{"compound": "calcium zirconium tungsten oxide (Ca16Zr15WO48)", "space_group": "No. 2", "method": "r²SCAN0", "E_f [eV/atom]": -3.58}